Within r²SCAN, the 119Sn Mössbauer spectrum of Pd3Sn2Sb (Cmcm) is found to have an isomer shift against CaSnO3 or SnO2 (Sn) of 1.98 mm/s, a quadrupole splitting (Sn) of -0.42 mm/s, a field gradient Vzz (Sn) of 4.81 ×10²¹ V/m² and a field gradient's asymmetry (Sn) of 0.54.